Q: What does DFT (r2SCAN) give for Mo and W on each other's sites in WMo (Fd-3m) (charge: 0)?
A: The total energy change on exchanging the positions of two nearby atoms is 0.00 eV.

Q: What does DFT (r2SCAN) give for one gallium and one niobium atom with their lattice sites swapped in Nb3Ga2 (P4/mbm, no. 127) (charge: 0)?
A: The total energy change on exchanging the positions of two nearby atoms is 3.72 eV.

Task: estimate the DFT (r2SCAN) result for one tin and one titanium atom with their lattice sites swapped in orthorhombic Ti3Sn (charge: 0).
Answer: total energy change on exchanging the positions of two nearby atoms 1.62 eV

Q: What does DFT (r2SCAN) give for one copper and one antimony atom with their lattice sites swapped in SrCu2Sb2 (P4/nmm, no. 129) (charge: 0)?
A: The total energy change on exchanging the positions of two nearby atoms is 1.68 eV.

Q: What does DFT (r2SCAN) give for one aluminum and one iron atom with their lattice sites swapped in FeCo6Al5 (Cmmm, no. 65) (charge: 0)?
A: The total energy change on exchanging the positions of two nearby atoms is -0.03 eV.

Q: What does DFT (r2SCAN) give for B and Y on each other's sites in YBO3 (Cmcm) (charge: 0) (remark: ends as another defect, in which an exchanged atom lies far from the site that it was given)?
A: The total energy change on exchanging the positions of two nearby atoms is 6.60 eV.

Q: What does DFT (r2SCAN) give for O and Ta on each other's sites in B-Ta2O5 (C2/c) (charge: 0) (remark: ends as another defect, in which an exchanged atom lies far from the site that it was given)?
A: The total energy change on exchanging the positions of two nearby atoms is 13.79 eV.

Task: estimate the r2SCAN+U result for one magnesium and one manganese atom with their lattice sites swapped in La2MgMnO6 (R-3, no. 148) (charge: 0).
Answer: total energy change on exchanging the positions of two nearby atoms 1.62 eV

Q: What does DFT (r2SCAN) give for Ge and Mn on each other's sites in Mn5Ge2 (Ibam) (charge: 0)?
A: The total energy change on exchanging the positions of two nearby atoms is 1.97 eV.

Q: What does r2SCAN+rVV10 give for one silver and one indium atom with their lattice sites swapped in tetragonal AgInSe2 (charge: 0)?
A: The total energy change on exchanging the positions of two nearby atoms is 1.05 eV.

Task: estimate the r2SCAN+rVV10 result for Bi and Ni on each other's sites in NiBi3 (Pnma) (charge: 0).
Answer: total energy change on exchanging the positions of two nearby atoms 3.23 eV

Q: What does DFT (r2SCAN) give for Ca and Zr on each other's sites in orthorhombic CaZrO3 (Pnma) (charge: 0)?
A: The total energy change on exchanging the positions of two nearby atoms is 1.96 eV.

Task: estimate the DFT (r2SCAN) result for Ni and Sn on each other's sites in CaNi4Sn2 (I4/mcm) (charge: 0).
Answer: total energy change on exchanging the positions of two nearby atoms 1.71 eV

Q: What does r2SCAN+rVV10 give for O and P on each other's sites in WO(P2O7) (C2/m) (charge: 0) (remark: ends as another defect, in which an exchanged atom lies far from the site that it was given)?
A: The total energy change on exchanging the positions of two nearby atoms is 9.04 eV.

Q: What does DFT (r2SCAN) give for one nickel and one zirconium atom with their lattice sites swapped in γ-ZrNiH3 (charge: 0) (remark: ends as another defect, in which an exchanged atom lies far from the site that it was given)?
A: The total energy change on exchanging the positions of two nearby atoms is 5.09 eV.

Q: What does r2SCAN+rVV10 give for one bismuth and one strontium atom with their lattice sites swapped in SrBiS2F (P4/nmm, no. 129) (charge: 0)?
A: The total energy change on exchanging the positions of two nearby atoms is 1.09 eV.

Q: What does r2SCAN+rVV10 give for one tin and one zinc atom with their lattice sites swapped in ZnSnSb2 (I-42d, no. 122) (charge: 0)?
A: The total energy change on exchanging the positions of two nearby atoms is 0.53 eV.

Q: What does r2SCAN+rVV10 give for Bi and Se on each other's sites in laitakarite (Bi4Se3) (R-3m) (charge: 0)?
A: The total energy change on exchanging the positions of two nearby atoms is 0.05 eV.

Task: estimate the DFT (r2SCAN) result for one iridium and one molybdenum atom with their lattice sites swapped in B19 MoIr (charge: 0).
Answer: total energy change on exchanging the positions of two nearby atoms 1.27 eV

Q: What does DFT (r2SCAN) give for one titanium and one vanadium atom with their lattice sites swapped in Ti2V2C3 (C2/m, no. 12) (charge: 0)?
A: The total energy change on exchanging the positions of two nearby atoms is 0.39 eV.

Q: What does DFT (r2SCAN) give for one barium and one tantalum atom with their lattice sites swapped in Ba2TaN3 (C2/c, no. 15) (charge: 0)?
A: The total energy change on exchanging the positions of two nearby atoms is 4.40 eV.

Task: estimate the DFT (r2SCAN) result for one ruthenium and one silicon atom with their lattice sites swapped in LaRu2Si2 (I4/mmm, no. 139) (charge: 0).
Answer: total energy change on exchanging the positions of two nearby atoms 3.93 eV

Q: What does DFT (r2SCAN) give for one aluminum and one titanium atom with their lattice sites swapped in AlTi7N8 (Fm-3m, no. 225) (charge: 0)?
A: The total energy change on exchanging the positions of two nearby atoms is -0.45 eV.

Q: What does DFT (r2SCAN) give for C and Si on each other's sites in 19H-SiC (P3m1) (charge: 0)?
A: The total energy change on exchanging the positions of two nearby atoms is 6.02 eV.